crystal, space group, theory, remark, result
Ti6O2N, P42/mnm, MACE-MPA-0 (machine-learned potential), doubtful: the cell is unstable against strain in DFT, stiffness matrix element C11 199.5 GPa; stiffness matrix element C12 232.1 GPa; stiffness matrix element C13 118.5 GPa; stiffness matrix element C33 365.2 GPa; stiffness matrix element C44 121.0 GPa
In6Te2SeS12, I4/m, PET-OMat-S (machine-learned potential), -, stiffness matrix element C11 36.99 GPa; stiffness matrix element C12 -11.10 GPa; stiffness matrix element C13 4.07 GPa; stiffness matrix element C33 70.67 GPa; stiffness matrix element C44 -7.73 GPa; maximum zone-centre phonon frequency ω_max of the modelled cell 335.7 cm-1
rocksalt CaTe, Fm-3m, hybrid DFT (HSE06), doubtful: the differences between the cells may be largely numerical noise or rounding, stiffness matrix element C11 88.16 GPa; stiffness matrix element C12 14.84 GPa
CsLiI2, P4/nmm, MACE-MPA-0 (machine-learned potential), -, stiffness matrix element C11 9.77 GPa; stiffness matrix element C12 19.72 GPa; stiffness matrix element C13 2.92 GPa; stiffness matrix element C33 23.48 GPa; stiffness matrix element C44 3.78 GPa
ScZr2Rh4Zn, R-3m, PET-MAD-S 1.6 (machine-learned potential), doubtful: the cell is unstable against strain in DFT, stiffness matrix element C11 222.0 GPa; stiffness matrix element C12 129.6 GPa; stiffness matrix element C13 111.8 GPa; stiffness matrix element C33 241.6 GPa; stiffness matrix element C44 8.10 GPa
Ni2Sn3, R-3c, MACE-MPA-0 (machine-learned potential), doubtful: the cell is unstable against strain in DFT, stiffness matrix element C11 68.86 GPa; stiffness matrix element C12 76.81 GPa; stiffness matrix element C13 69.46 GPa; stiffness matrix element C33 105.7 GPa; stiffness matrix element C44 37.56 GPa
In12Se3S, R-3m, PET-OMat-S (machine-learned potential), -, stiffness matrix element C11 40.47 GPa; stiffness matrix element C12 19.05 GPa; stiffness matrix element C13 23.13 GPa; stiffness matrix element C33 38.30 GPa; stiffness matrix element C44 9.82 GPa; maximum zone-centre phonon frequency ω_max of the modelled cell 122.5 cm-1
InAu2Sb, P4/mmm, PET-MAD-S 1.6 (machine-learned potential), -, stiffness matrix element C11 94.80 GPa; stiffness matrix element C12 101.3 GPa; stiffness matrix element C13 46.68 GPa; stiffness matrix element C33 138.1 GPa; stiffness matrix element C44 -6.90 GPa
V4SbSe8, F-43m, PET-OMat-S (machine-learned potential), -, stiffness matrix element C11 55.60 GPa; stiffness matrix element C12 47.70 GPa; stiffness matrix element C44 -144.6 GPa
HgAl2SnO6, R-3, SevenNet-l3i5 (machine-learned potential), -, stiffness matrix element C11 263.7 GPa; stiffness matrix element C12 86.79 GPa; stiffness matrix element C13 48.06 GPa; stiffness matrix element C33 179.6 GPa; stiffness matrix element C44 -6.98 GPa; maximum zone-centre phonon frequency ω_max of the modelled cell 596.1 cm-1
LuMoN3, R3c, SevenNet-0 (machine-learned potential), -, stiffness matrix element C11 102.5 GPa; stiffness matrix element C12 157.3 GPa; stiffness matrix element C13 45.58 GPa; stiffness matrix element C33 104.1 GPa; stiffness matrix element C44 -886.5 GPa; maximum zone-centre phonon frequency ω_max of the modelled cell 716.3 cm-1
ScZr2Ni2, P4/mbm, MACE-MPA-0 (machine-learned potential), -, stiffness matrix element C11 103.1 GPa; stiffness matrix element C12 108.8 GPa; stiffness matrix element C13 84.93 GPa; stiffness matrix element C33 128.8 GPa; stiffness matrix element C44 29.14 GPa
ZnGaBi, F-43m, SevenNet-0 (machine-learned potential), -, stiffness matrix element C11 52.48 GPa; stiffness matrix element C12 40.59 GPa; stiffness matrix element C44 -1.99 GPa
BaMgAu, P-62m, MACE-MPA-0 (machine-learned potential), -, stiffness matrix element C11 24.14 GPa; stiffness matrix element C12 33.17 GPa; stiffness matrix element C13 27.07 GPa; stiffness matrix element C33 56.52 GPa; stiffness matrix element C44 26.35 GPa
VIrCoAl, F-43m, SevenNet-0 (machine-learned potential), -, stiffness matrix element C11 215.8 GPa; stiffness matrix element C12 212.2 GPa; stiffness matrix element C44 -157.2 GPa
CoSn8, P-62m, PET-OMat-S (machine-learned potential), -, stiffness matrix element C11 36.04 GPa; stiffness matrix element C12 39.97 GPa; stiffness matrix element C13 36.83 GPa; stiffness matrix element C33 64.80 GPa; stiffness matrix element C44 14.86 GPa